Simulation summary

We ran r2SCAN on Be2HgZnSe4 in Cm and found that its average volume per atom is 21 Å^3/atom.
When AuIn3As2Te2 in P-4m2 (2 GPa) is calculated with HSE06, the average volume per atom is 30 Å^3/atom.
We ran LDA on AlGeS in R-3m and found that its average volume per atom is 22 Å^3/atom.
When ZrPd2Ga in Fm-3m is calculated with PBEsol, the average volume per atom is 16 Å^3/atom.
When ZnRuAs in P-62m is calculated with MACE-MPA-0 (machine-learned potential), the average volume per atom is 15 Å^3/atom.
We ran SevenNet-l3i5 (machine-learned potential) on Rb2AcYS4 in P2/m and found that its average volume per atom is 31 Å^3/atom.
When Ta2CSn in R-3m is calculated with r2SCAN, the average volume per atom is 16 Å^3/atom.
We ran PBEsol on Zn4SeSPo2 in I-4 (+1% [110] uniaxial strain) and found that its average volume per atom is 25 Å^3/atom.